First-principles data

HSE06 ΔSCF on r²SCAN+rVV10 geometries run on hydroxylated α-Al2O3 (0001) facet with bridge-bonded OH at a surface concentration of 15.3/nm², C atom (in C6H14AlO2; bonded to 3 H and C; one of 4 alike) of the adsorbed product of the step O-H* + Al(OiPr)3 → O-Al(OiPr)2* + iPrOH, adsorbate coverage of 0.73 per nm² (remark: its lab check passed, but had no case like this; the product may have lower forms) finished: binding energy E_b of the carbon 1s level with respect to the vacuum level of the surface without adsorbates (calibrated to one measured line) = 288.80 eV
PBEsol ΔSCF on r²SCAN+rVV10 geometries run on α-cristobalite SiO2(101) with 4.9 single silanols per nm², C atom (in C5H12CuNO; bonded to H, O and 2 C) of the adsorbed product of the step O-H* + Cu(dmap)2 → O-Cu(dmap)* + Hdmap (dmap = 1-dimethylamino-2-propoxo), coverage 0.61 per nm² (remark: its lab check passed, but had no case like this; the product may have lower forms) finished: binding energy E_b of the carbon 1s level with respect to the vacuum level of the surface without adsorbates (calibrated to one measured line) = 292.45 eV
HSE06 ΔSCF on r²SCAN+rVV10 geometries run on clean m-HfO2(001), C atom (bonded to H, 2 C and Ru; one of 8 alike) of intact adsorbed RuCp2, adsorbate coverage of 0.95 per nm² (remark: its lab check passed, but had no case like this; the surface is metastable, as it has a lower form; a bond of the surface opens) finished: binding energy E_b of the carbon 1s level with respect to the vacuum level of the surface without adsorbates (calibrated to one measured line) = 290.75 eV